Calculated properties

- a single Pt adatom on Au(111) under 3% of biaxial tension: r2SCAN+rVV10 (remark: this method missed its lab check on metal adatoms) adsorption energy from the free atom (negative if bound) -4.498 eV
- a single Bi adatom on Pt(100): DFT-PBEsol (remark: the same calculation in r2SCAN+rVV10 missed its lab check on metal adatoms) adsorption energy from the free atom (negative if bound) -5.738 eV
- isolated Mn adatom on monolayer WS$_2$ under 1.5% biaxial tensile strain: HSE06+D3(BJ)//r2SCAN+rVV10 (remark: the same calculation in r2SCAN+rVV10 missed its lab check on metal adatoms; functionals disagree on its spin) adsorption energy from the free atom (negative if bound) -0.554 eV
- a single W adatom on W(110) with Au in a quarter of its top layer: r2SCAN+rVV10 (remark: this method missed its lab check on metal adatoms; the added element's arrangement is assumed) adsorption energy from the free atom (negative if bound) -6.813 eV
- single iron adatom on the chlorine-terminated (111) surface of silicon (one chlorine atom per top-layer atom): HSE06+D3(BJ)//r2SCAN+rVV10 (remark: the same calculation in r2SCAN+rVV10 missed its lab check on metal adatoms; the adatom is metastable, as it's lower once it enters or rearranges the surface) adsorption energy from the free atom (negative if bound) -1.766 eV
- lone Cu adatom on two epitaxial Co monolayers strained to the in-plane lattice of the underlying Rh(111): RPBE (remark: the same calculation in r2SCAN+rVV10 missed its lab check on metal adatoms; the adatom is metastable, as it's lower once it enters or rearranges the surface; the added element's arrangement is assumed) adsorption energy from the free atom (negative if bound) -2.523 eV
- single Cu adatom on Al(111) with Ta in a quarter of its top layer: r2SCAN+rVV10 (remark: this method missed its lab check on metal adatoms; the adatom is metastable, as it's lower once it enters or rearranges the surface; the added element's arrangement is assumed) adsorption energy from the free atom (negative if bound) -3.084 eV
- atomic Ga on a single SnS$_2$ sheet (1T polytype, isolated adatom): rev-vdW-DF2 (remark: the same calculation in r2SCAN+rVV10 missed its lab check on metal adatoms) adsorption energy from the free atom (negative if bound) -2.559 eV
- Ni/Mo(110) (single adatom, 3% biaxial tensile strain): RPBE (remark: the same calculation in r2SCAN+rVV10 missed its lab check on metal adatoms) adsorption energy from the free atom (negative if bound) -4.109 eV
- isolated Ti adatom on strained Ta(110) (in-plane ε$_{xx}$ = ε$_{yy}$ = −3%): r2SCAN+rVV10 (remark: this method missed its lab check on metal adatoms; functionals disagree on its spin) adsorption energy from the free atom (negative if bound) -4.653 eV